DFT results

Task: estimate the PBEsol+DMFT result for Co2Pd2Ni5(100) in C2/m (10.2 Å thick layer).
Answer: largest long-lived d-shell local moment in the paramagnetic state 1.889 μB and max. d-shell μ_inst 1.964 μB

Task: estimate the PBEsol+DMFT result for a neutral S vacancy (V_S) (4-fold site) in picotpaulite (Fe2TlS3) (simulation box of 24 atoms).
Answer: largest long-lived d-shell local moment in the paramagnetic state 2.280 μB and max. d-shell μ_inst 2.671 μB

Task: estimate the PBEsol+DMFT result for L21 Rh2NiSn(110) (6.5 Å thick layer).
Answer: largest long-lived d-shell local moment in the paramagnetic state 0.751 μB, max. d-shell μ_inst 1.188 μB and m*/m_band 1.946

Task: estimate the PBEsol+DMFT result for a neutral S vacancy (Vac_S) (site 4 of 7) in W3VS7Te in P3m1 (simulation box of 36 atoms).
Answer: largest long-lived d-shell local moment in the paramagnetic state 0.678 μB and max. d-shell μ_inst 1.923 μB

Task: estimate the PBEsol+DMFT result for the (010) surface of Fe2Pt3 in Fdd2 (9.7 Å film) (remark: doubtful: the cells may differ in a second way, such as a distortion that only some of them made, so their differences needn't come from the stated change).
Answer: largest long-lived d-shell local moment in the paramagnetic state 2.924 μB and max. d-shell μ_inst 3.039 μB

Task: estimate the PBEsol+DMFT result for a neutral Nb vacancy (V_Nb) in Nb3Mo5 in Im-3m (simulation box of 32 atoms).
Answer: largest long-lived d-shell local moment in the paramagnetic state 0.090 μB and max. d-shell μ_inst 1.778 μB

Q: What does PBEsol+DMFT give for W substituting for Ti (W_Ti) in ScTiIrCo in F-43m (1/8 substitution)?
A: The largest long-lived d-shell local moment in the paramagnetic state is 0.741 μB and the max. d-shell μ_inst is 1.595 μB.

Task: estimate the PBEsol+DMFT result for S substituting for O (S_O) (site 3 of 3) in LiRuPb2O6 in P21/c (1/24 substitution).
Answer: largest long-lived d-shell local moment in the paramagnetic state 1.170 μB and max. d-shell μ_inst 1.928 μB